(001)-oriented intermetallic Hf5Ru6Sn surface in Immm, 13.6 Å film | r²SCAN+SOC | electron work function: 4.46 eV
HfCuZn in P-62m, (10-10) surface, 5.8 Å film | DFT (PBEsol) | electron work function: 3.90 eV
zirconium nitride Zr2N in P-3m1, (10-10) face, 11.3 Å film | r2SCAN meta-GGA | electron work function: 3.17 eV
(110)-oriented intermetallic Pt2Pd3Cu surface in P4/mmm, 7.8 Å film | vdW-DF3-opt2 | electron work function: 5.52 eV
(110)-oriented intermetallic HfPdZn4 surface in P4/mmm, 10.6 Å film | DFT-LDA | electron work function: 4.11 eV
intermetallic Pd2Au8Ag, (110)-oriented film, about 8 Å thick (on the ordered crystal's own axes), with Hg for the outermost Au | N12 | electron work function: 4.43 eV
molybdenum cobalt nickel silicide Mo3CoNi2Si3 in Imm2, (010) face, 4.0 Å film | DFT (PBEsol) | electron work function: 4.76 eV
(001)-oriented intermetallic CrAl12 surface in Im-3, 11.2 Å film | r2SCAN meta-GGA | electron work function: 4.08 eV